Computed values

At the GGA-PBEsol level, Cu₈Ag₄NiCo₃ (P3m1, #156) shows a heat of formation of 0.22 eV atom⁻¹.

At the LDA level, the antifluorite potassium sulfide (111) surface (4.2 Å film) shows a CBM depth below vacuum of 1.51 eV.